At the r2SCAN ΔSCF on r2SCAN+rVV10 geometries level, a C atom (in a molecule with no bond to the surface; bonded to 3 H and N; one of 2 alike) of intact adsorbed SiMe3(NMe2) on OH-terminated amorphous SiO₂ (4.1 OH nm⁻²) (surface concentration Γ = 0.69 nm⁻²) (remark: not checked against measurements; one small patch, and a learned potential made the glass; the surface is metastable, as it has a lower form) shows a C 1s binding energy shift vs. C bound to 3 H and N in gas-phase DMATMS of 0.19 eV, an initial-state C 1s binding-energy shift vs. C bound to 3 H and N in gas-phase (dimethylamino)trimethylsilane (DMATMS) of 0.83 eV and a core-hole screening contribution to the C 1s BE shift with respect to C bonded to 3 H and one N in the free Me3SiNMe2 molecule of -0.64 eV.